r²SCAN run on TiAlMo12 in P2/m finished: calculated band gap = 0.00 eV
WC run on trigonal SnVMoS6 in P3m1, at p = 4 GPa finished: density of states within about 0.2 eV of the Fermi level = 0.309 states/eV per atom, spin polarisation near the Fermi level = 24.97 %, largest spin moment on one atom = 0.961 μB
HSE06+D3 run on GaSF in P3m1 (remark: doubtful: two programs disagree under rVV10) finished: shortest distance from Ga to its first shell of neighbours = 1.759 Å, longest distance from Ga to its first shell of neighbours = 1.759 Å
HSE12s run on tetragonal Sc2OsAg in P4/mmm finished: density of states within about 0.2 eV of the Fermi level = 0.372 states/eV per atom, mean Fermi velocity = 6.873 10⁵ m/s
SevenNet-l3i5 (machine-learned potential) run on LaIrAl in P-62m finished: formation energy = -0.84 eV per atom
r²SCAN run on TiCu3Al in Cmcm finished: density of states within about 0.2 eV of the Fermi level = 0.411 states/eV per atom, shear modulus (Hill average) = 63.19 GPa, Young's modulus (Hill average) = 166.4 GPa, Poisson's ratio (Hill average) = 0.317, longitudinal speed of sound in a polycrystal = 5.886 km/s, transverse speed of sound in a polycrystal = 3.050 km/s
r²SCAN run on cubic Ge2SnTiO6 in Fm-3m finished: density = 5.546 g/cm³, mean distance to the nearest neighbour = 2.107 Å, lattice constant a = 7.875 Å, mean distance from the Ge site to its 12 nearest neighbours = 2.785 Å
r²SCAN run on rhombohedral SnB2VO6 in R-3 finished: formation energy = -2.30 eV per atom
PET-OMAD-S+D3(BJ) (machine-learned potential) run on rhombohedral Cd3Pb2Se4Te in R3m (remark: without LO-TO splitting) finished: highest zone-center phonon frequency = 194 cm⁻¹
rMS-RPBEl run on HfTa2AlC4 in P1 finished: density of states within about 0.4 eV of the Fermi level = 0.174 states/eV per atom
r2SCAN-L run on tetragonal LuPt3Ge in P4mm finished: formation energy = -0.87 eV per atom
HSE run on trigonal BaCa2ZnSi2O8 in P-3m1 finished: calculated smallest direct gap = 6.356 eV
WC run on tetragonal IrMn in P4/mmm, shear strain of +1.2% between the [110] and [001] directions finished: net magnetic moment = 0.00 μB per atom
GGA-PBEsol run on rhombohedral SnGe12Si in R3m, at p = 8 GPa finished: volume = 21.2 Å³ per atom
DSH run on Na2MgSiS4 in I-42m, on the lattice of Na2MgGeS4 finished: calculated band gap = 4.88 eV
r²SCAN run on triclinic Cu2C3S3 in P-1, at p = 12 GPa finished: density = 4.499 g/cm³, mean distance to the nearest neighbour = 1.729 Å, shortest distance from S to its first shell of neighbours = 1.721 Å, longest distance from S to its first shell of neighbours = 1.730 Å, change in volume = -18.69 %